amorphous InGaZnO4 (cooled at 270 K/ps), O atom (bonded to 1 Ga and 2 Zn; 3.54 Å from the defect) at an O vacancy (charge 0; the missing O was bonded to 2 In and 1 Ga; nearest metals In at 1.7 Å, In at 1.8 Å, Ga at 2.4 Å, Ga at 3.5 Å and In at 3.7 Å) / r²SCAN (remark: not checked against measurements; a learned potential made the glass; includes a lasting rearrangement of the glass; with the core hole its sign may differ) / O 1s BE shift (initial state only) vs. mean O BE of the defect-free film: -0.06 eV / ΔEB(O 1s, initial state) with respect to the same site in the defect-free cell: 0.33 eV